Within r²SCAN with semicore states, an In atom (bonded to 5 O at 2.06 to 2.18 Å) in a-InGaZnO (In:Ga:Zn = 3:1:1) (defect-free, quenched sample 1) (remark: such values missed their lab check, which had only other elements; a learned potential made the glass) is found to have a nuclear quadrupole interaction constant C_Q(¹¹⁵In) of -230 MHz.

The reaction Y-O + H2O → Y-OH + H-O of one molecule with one Y-O bond in Y₂O₃ with an amorphous structure (at one 2.49 Å bond picked as typical, with the attacked Y bonded to 5 O, and the leaving O to 4 Y at angles of 102°, 114° and 115° to the bond) was studied in r²SCAN+rVV10 (remark: this method missed its lab check on reaction energies; a learned potential made the glass; other bonds change too; the search is unsure in glasses with a metal; the molecule falls apart with no barrier; the attacked bond doesn't fully break), where its ΔE_rxn (vs. free molecule + empty glass, negative = favourable) equals 0.53 eV.

the reaction Al(acac)(CH3)2* → Al(acac)(CH3)* + CH3* on Co(0001) (acac: acetylacetonate) was studied in harmonic transition-state theory on rev-vdW-DF2 (remark: this method missed its lab check on barriers; no saddle, as the path falls straight to the products), where its base-10 logarithm of the forward reaction rate constant in s⁻¹ at 200 °C equals 13.0, its base-10 logarithm of the forward reaction rate constant in s⁻¹ at 300 °C equals 13.1, its base-10 logarithm of the forward reaction rate constant in s⁻¹ at 400 °C equals 13.1, its base-10 logarithm of the per-site reverse rate constant in s⁻¹ at 300 °C and unit coverages equals 7.4 and its log10 of the probability of reaction per surface impingement from the gas at 300 °C equals 0.0.

(Mg, Zr)-codoped w-AlN with Mg on 12.5% and Zr on 12.5% of cation sites (stress-free, one quasi-random Al36Mg6Zr6N48 cell, single domain) was studied in r²SCAN+rVV10 (remark: not checked against measurements), where its stress-form piezoelectric constant (e33) equals 2.44 C/m2, its stress-form piezoelectric constant (e31) equals -0.76 C/m2, its stress-form piezoelectric constant (e15) equals -0.28 C/m2 and its effective piezoelectric stress coefficient e31,f of a clamped film equals -1.94 C/m2.

Within optB88-vdW//r²SCAN+rVV10, an inhibitor layer of 3-hexyne (bound by hexyne + H* → C6H11*) on dimerized Si(100)-(2×1) surface saturated with one H atom per dimer atom (1.18 nm² cell) (remark: r2SCAN+rVV10 missed its lab check on layers' densities and losses; this layer may not form) is found to have a number of molecules per unit area at saturation (until sites run out or further molecules gain over 0.5 eV less than the first) of 3.4 molecules per nm².

Within optB88-vdW//rev-vdW-DF2, loss of one H atom from adsorbed CH₃CHC to the surface, forming CH₂CHC* and H*, on Si-terminated TiSi₂ (C54) (111) (remark: the same calculation in rev-vdW-DF2 missed its lab check) is found to have an Ea from the adsorbed reactant of 1.34 eV.

the gas-phase reaction Hf(CH3)2Cp2 + SiH3OH → Hf(OSiH3)(CH3)2Cp + CpH (second reactant: a molecular model of a lone silanol, in its smallest model; surface modeled: silica) was studied in ωB97M-V//ωB97X-D3(BJ) (remark: not checked against measurements; part of the path wasn't followed, so the barrier may be higher), where its enthalpic barrier at 298 K from infinitely separated reactants along the singlet reaction path equals 68.1 kJ/mol.

Ca in place of Al at the 180° domain wall on (10-10) in wurtzite AlN (the zigzag inversion boundary IDB*, charge -1, one defect per 185 Å² of wall) was studied in r²SCAN+rVV10 (remark: not checked against measurements; uncorrected for its images' field, which can attract the wall), where its defect–domain-wall binding energy (positive = attractive) equals 0.146 eV and its unsigned energy difference of the defect between the two domains equals 0.000 eV.

an O vacancy near the Al₂O₃/cation-terminated In₀.₅Ga₀.₅As(001) interface (5.8 Å into the amorphous Al2O3 from interface 2, the lower cation-terminated (001) face of In0.5Ga0.5As against Al2O3, at a site bonded to 3 Al) was studied in hybrid DFT (HSE06) (remark: one site in one model; this method missed its lab check), where its isotropic 27Al hyperfine parameter at the most spin-polarized atom in charge state +1 equals 443.5 MHz.

gaseous V(SiMe3)Cl3 was studied in PBE0-D3(BJ), where its V-Si bond length (central atom to ligand) equals 2.497 Å, its shortest V–Cl bond distance between the central atom and a ligand equals 2.131 Å, its d_max(V-Cl), center to ligand equals 2.151 Å, its q_IAO of the central V equals 1.00 e and its Bader partial charge on the V centre equals 1.43 e.

the elementary step TaNI₂* → TaNI* + I* on the N-terminated (101̄1) surface of ε-phase TaN was studied in optB88-vdW//rev-vdW-DF2 (remark: this method puts whole depositions too far uphill), where its reaction energy at infinite separation of the adsorbed species equals -0.08 eV.

Er-doped polar orthorhombic Hf₀.₅Zr₀.₅O₂ (Pca2₁) with Er on 12.5% of cation sites and charge-compensating vacancies on 3.12% of O sites (stress-free, one quasi-random Hf14Zr14Er4O62 cell, uniform polarization reversal with the polar and spacer layers swapping roles) was studied in HSE06 on r²SCAN+rVV10 geometries (remark: not checked against measurements), where its activation barrier for ferroelectric switching equals 38.1 meV per formula unit.

MoOCl₄ adsorbed on the clean β-Mo₂N(001) surface (coverage 0.69 per nm², intact) was studied in r²SCAN+rVV10 (remark: the surface is metastable, as it has a lower form), where its E_def,surf equals 0.67 eV, its E(adsorbate in adsorbed geometry) − E(relaxed free adsorbate) equals 3.19 eV, its interaction energy of adsorbate and substrate frozen in their adsorbed geometries equals -10.59 eV, its nonlocal dispersion component of E_ads equals -0.78 eV, its zero-point energy change upon adsorption (ΔZPE) equals 0.03 eV and its maximum adsorbate vibrational wavenumber (harmonic approximation) equals 709 cm-1.

Within DFT (r2SCAN), an interstitial chlorine atom in Ir-Al compound IrAl [Pm3̄m] (most stable site, Cl next to 2 Al and 2 Ir) (remark: the real crystal is probably full of vacancies, unlike this ideal one; rough, from a coarse k-mesh) is found to have a V_rel of 26.7 Å³.

Within optB88-vdW//rev-vdW-DF2, the reaction Al(CH3)2(Cp)* → Al(CH3)2* + (Cp)* on Al-terminated RuAl(100) (remark: the same calculation in rev-vdW-DF2 missed its lab check) is found to have an Ea from the adsorbed reactant of 0.21 eV and an energy of the activated complex relative to the reactant in the gas phase of -1.44 eV.

Within PBE0-D3(BJ)//ωB97X-D3(BJ), the gas-phase reaction NH3 + SiH(NH2)3 → H2 + Si(NH2)4 (second reactant: a molecular model of a hydride on nitride; surface modeled: silicon nitride) (remark: not checked against measurements) is found to have a ΔrH(298 K) of -59.1 kJ/mol.

F on O's site in amorphous In-Zn oxide (In:Zn = 1:3) (charge +1, as a fluoride ion, with F bonded to Zn at 2.04 Å, Zn at 2.11 Å, Zn at 2.30 Å, In at 2.41 Å) was studied in DFT (r2SCAN) (remark: a learned potential made the glass), where its maximum harmonic wavenumber ν̃_max of the defect atoms, host held fixed equals 298 cm-1 and its net Bader charge of that fluorine atom equals -0.80 e.

Within DFT (PBEsol), the bismuth tantalum sulfide Bi₂Ta₃S₆ [P6₃/mcm] (r2SCAN structure) is found to have a ballistic-limit conductance per cross-sectional area, current crossing the (0001) plane of 0.137 ×10¹⁵ S/m², a ballistic-limit conductance per cross-sectional area, current crossing the (101̄0) plane of 0.215 ×10¹⁵ S/m², a ballistic-limit conductance per cross-sectional area, current crossing the (112̄0) plane of 0.218 ×10¹⁵ S/m² and a ballistic-limit conductance per cross-sectional area, current crossing the (101̄1) plane of 0.221 ×10¹⁵ S/m².

Within transition-state theory on HSE06-D3(BJ)//r²SCAN+rVV10, MoCl5 adsorbed on a full inhibitor layer of (dimethylamino)trimethylsilane (bound by SiMe3(NMe2) + H* → SiC3H9* + C2H7N; 2.7 per nm²), less one molecule per cell, on amorphous Al2O3 with 7.2 OH per nm² (1.11 nm² cell) (remark: not checked against measurements; one patch of a glass that a learned potential made; the slab has a lower form; with estimated vibrations) is found to have a molecular desorption activation energy from the local Arrhenius slope at 400 °C of 1.58 eV, a lg(k_des/s⁻¹), molecular desorption, T = 250 °C of 1.9, a lg(k_des/s⁻¹), molecular desorption, T = 400 °C of 5.3 and a lg(k_des/s⁻¹), molecular desorption, T = 550 °C of 7.5.

The (0001) ESF in boron nitride (BN) [P6₃mc] was studied in DFT (r2SCAN), where its dilatation normal to the fault plane equals -0.056 Å and its electron potential-energy step across the fault, towards the cation face equals -0.120 eV.

Within hybrid DFT (HSE06), copper on the gallium site in β-gallium(III) oxide [C2/m] (charge -1, spin 1/2, on the Ga site with 6 O at a mean 2.00 Å, about C1 symmetry, nucleus: Cu with 6 O at 1.95 to 2.25 Å, part of the defect and with the most spin) (remark: transition-metal guests' couplings missed their lab check; much of the isotropic part may be the PAW potential's error; the orbital term is left out, and may be large) is found to have an isotropic ⁶³Cu HFCC of -222 MHz.

Within r²SCAN+rVV10, the etch step H(g) → H (on its neighbour Ge), with the surface's Ge-Ge parted (the first reaction of H• near the Ge-Ge back bond of (*Ge)2GeH2; once the site has reacted with 1 H2) on H-terminated Si₀.₅Ge₀.₅(100)-(2×1) surface with one H per dimer atom (1.22 nm² cell) (remark: one random arrangement of the alloy) is found to have a d(Ge–H) of the new bond in the product of 1.56 Å.

tungsten disilicide (WSi₂) [I4/mmm] (C11b structure, in compression along [001], other stresses relaxed) was studied in DFT (r2SCAN), where its compressive load per unit instantaneous area at 0.8% axial shortening equals 4.56 GPa, its compressive load per unit instantaneous area at 2% axial shortening equals 12.0 GPa, its compressive load per unit instantaneous area at 4% axial shortening equals 26.1 GPa, its compressive load per unit instantaneous area at 6% axial shortening equals 42.5 GPa, its compressive load per unit instantaneous area at 8% axial shortening equals 61.4 GPa and its compressive load per unit instantaneous area at 10% axial shortening equals 83.1 GPa.

An O atom (neighbours Zn at 1.91 Å (which has 3 O), Ga at 1.93 Å (4 O), Zn at 1.99 Å (4 O), Zn at 2.17 Å (4 O); 2.67 Å from the defect) at an O vacancy (charge 0; the missing O was bonded to 1 Ga and 3 Zn; nearest metals Zn at 1.5 Å, Ga at 1.5 Å, Zn at 2.0 Å, Zn at 2.3 Å and Zn at 3.4 Å) in amorphous In-Ga-Zn oxide (In:Ga:Zn = 1:3:6) was studied in DFT (r2SCAN) (remark: not checked against measurements; a learned potential made the glass; with the core hole its sign may differ), where its initial-state O 1s core-level binding energy shift relative to the O average in the defect-free film equals 0.32 eV and its defect-induced initial-state shift in the O 1s binding energy of the same atom equals 0.48 eV.